Calculated properties

Gd(NO3)3·6H2O in P-1 by HSE => calculated energy gap 5.40 eV
orthorhombic Sr-Mg-Au compound Sr₂MgAu in Amm2, no. 38 by r²SCAN => mean atoms-in-molecules (AIM) charge on Sr 1.22 e, mean atoms-in-molecules (AIM) charge on Mg -0.07 e, mean atoms-in-molecules (AIM) charge on Au -2.38 e
trigonal YCrTeO₆ in P3̄1c, no. 163 by r2SCAN+U => maximum local spin magnetic moment μ_spin within a sphere 2.42 Bohr magnetons
tetragonal potassium europium iron phosphide (KEuFe₄P₄) in P4/mmm, no. 123 by r²SCAN => Eu 5d contribution to N(E_F) in states per eV per Eu atom 0.25, Eu 4f contribution to N(E_F) in states per eV per Eu atom 1.83, Fe 3d contribution to N(E_F) in states per eV per Fe atom 0.97, P 3p contribution to N(E_F) in states per eV per P atom 0.19
monoclinic Ga(SO₄)F in C2/c, no. 15 by r²SCAN => effective mass of holes at an angle of 10° to [101̄] 1.4 m0, b-axis hole mass m_h,b 3.6 m0, effective mass of holes at an angle of 9° to [101] 5.5 m0
orthorhombic Ni-Zn-Ga compound NiZnGa in Amm2, no. 38 by r²SCAN => R(450 nm) 40 %, R(550 nm) 40 %, R(633 nm) 53 %, R(650 nm) 54 %
hexagonal Tc-Pd compound Tc₃Pd in P6₃/mmc, no. 194 by r²SCAN => average Bader volume per Tc atom 13.9 Å3, average Bader volume per Pd atom 15.4 Å3
RbFeBr3 in C2/c by r2SCAN+U+rVV10 => energy offset ΔE to the next same-spin valence band 0.00 eV